Calculated properties

Compound; Space group; Method; E_f [eV atom⁻¹]
Zr-In-Ga compound Zr5In3Ga; P63/mcm, hexagonal; r²SCAN; -0.5